DFT results

1. Sr4Cd3Se7 [R3]: r2SCAN+rVV10 volume 27 Å³/atom
2. Mo2GaC MAX phase [P63/mmc]: r2SCAN volume 13 Å³/atom
3. Tl3AlF6 [I4/mmm]: HSE06 volume 19 Å³/atom
4. CaSnSiS4 [Pnma, orthorhombic]: r2SCAN+rVV10 volume 25 Å³/atom